ordered Hg0.5Zn0.5O [R-3m, #166], (10-10) biaxial strain, ε = -0.8% | DFT-PBEsol (remark: doubtful: a label or description may not fit the structure that was computed) | electron effective mass m*: 0.37 m_0
C3IN [P2_1/m, #11], at p = 3 GPa | HSE06+D3 | electron effective mass m*: 0.63 m_0
La2OSeF2 [R-3m], at 8 GPa | DFT-r2SCAN | electron effective mass m*: 1.36 m_0
CsAlAsH [P3m1, #156] | DFT-HSE06 | electron effective mass m*: 0.20 m_0
ordered Ba0.25Ca0.75Se [Cmmm, #65] | MS-PBEl (remark: doubtful) | electron effective mass m*: 0.43 m_0
HgSe [P3_221, #154], +2.4% uniaxial deformation along [1-100], cell otherwise fixed | DFT-HSE06 (remark: doubtful: two programs disagree under PBEsol) | electron effective mass m*: 0.52 m_0 [observed: unstrained HgSe (zinc blende, F-43m): electron mass 0.03 m_e]
Cs2KRbSe6 [Cm] | DFT (LDA) | electron effective mass m*: 0.55 m_0
MgZn7O8 [Cm] | vdW-DF-C09 | electron effective mass m*: 0.18 m_0
C2HCl5 [Pnma, #62], at p = 1 GPa | DFT (LDA) | electron effective mass m*: 2.24 m_0
Cr2P2O7 [P2_1/c, #14], constrained to the Co2P2O7 lattice | DFT-r2SCAN (remark: doubtful) | electron effective mass m*: 2.58 m_0
C12H10Cl2HgN2O4 [P-1, #2], (001) biaxial strain, ε = -1.5% | HSE06+D3 | electron effective mass m*: 4.53 m_0
C2H4Se2 [Pna2_1, #33] | PBEsol+D3(BJ) | electron effective mass m*: 2.04 m_0